r2SCAN+D3(BJ)-ATM predicts that Te at the Cu position in T′-phase La2CuO4 (1/5 substitution) has an energy of substitution of 0.21 eV.

HSE06 predicts that Bi at the Pt position in 1T-PtTe2 (1/9 substitution) (remark: doubtful: it includes the strain energy of another functional's geometry) has an energy of substitution of 2.26 eV.

r2SCAN predicts that Sn at the Hf position in ScHfN2 [P4/mmm] (1/8 substitution) (remark: doubtful) has an energy of substitution of 6.59 eV.

r2SCAN gives Ge at the Si position in NbNi9Si2 [P4/mmm] (1/8 substitution) an energy of substitution of 0.72 eV.

rev-vdW-DF2 predicts that Nb at the W position (next to 6 S) in WSSe [P-6m2] (1/8 substitution) has an energy of substitution of -1.06 eV.

vdW-DF3-opt1 predicts that Zr at the Ta position in TaRuPd2 [P4/mmm] (1/8 substitution) (remark: doubtful: it includes the strain energy of another functional's geometry) has an energy of substitution of -0.80 eV.

vdW-DF-cx gives Zn substituting for Cu in Cu2HgGeS2Te2 [Fmm2] (1 in 8) (remark: doubtful: it includes the strain energy of another functional's geometry) an energy of substitution of -0.32 eV.

PBEsol predicts that Bi at the Ir position in Ca5Ir3O12 [P-62m] (1/6 substitution) has an energy of substitution of -0.47 eV.

r2SCAN gives Hf substituting for Y (next to 8 Mg and 6 Y) in SrMg5Y4 [P4/mmm] (1 in 16) an energy of substitution of 1.06 eV.

HSE06 gives Al at the Zn position (11-fold site) in Ir2AuZn4 [Cmmm] (1/16 substitution) an energy of substitution of -1.15 eV.

LDA gives V substituting for Ti in TiAl2 [I41/amd] (1 in 8) (remark: doubtful: it includes the strain energy of another functional's geometry) an energy of substitution of 0.83 eV.

PBEsol predicts that Mg substituting for In (site 5 of 7) in In7P6Sb [Cm] (1 in 21) has an energy of substitution of -0.39 eV.